cubic Rb2KCoH6 in No. 225, (110) surface plane, 11.7 Å film / r2SCAN+rVV10 / ionization energy 2.9 eV
hexagonal Ca3SeC3 in No. 187, (11-20) surface plane, 10.1 Å film / r2SCAN+D3(BJ)-ATM / ionization energy 3.3 eV
rhombohedral Ge2AlTaO6 in No. 146, 2D form, 2 layers / vdW-DF-C09 (remark: doubtful) / ionization energy 5.5 eV
LiTlCl4 in C2/m, sheet, 2 layers / HISS / ionization energy 9.4 eV
In4PAs3 in Pmn21, (010) surface, 17.1 Å film / HISS / ionization energy 5.5 eV
Ca2MgPAs in Cmc21, (110) surface, 12.2 Å film / HISS / ionization energy 3.6 eV
CdSn2O2Br2, nitrogen-on-oxygen substitution in a sheet, 10% N / LDA / ionization energy 6.0 eV
CaBe2N2 in I4/mcm, (100) surface, 11.1 Å film / PBEsol / ionization energy 5.3 eV
ScInS3, neutral missing scandium atom in a sheet, 20-atom cell / HSE06 (remark: doubtful: the cell, or its vacuum, may be too small for this result) / ionization energy 6.9 eV
Pb6S2SeTe3 in C2/m, (010) surface, 19.7 Å film / r2SCAN / ionization energy 4.7 eV
trigonal RaPbTeO6 in No. 149, (11-20) surface plane, 5.5 Å film / HSE06 / ionization energy 8.0 eV
Hf2PtSe3Te3, sheet / LDA / ionization energy 5.1 eV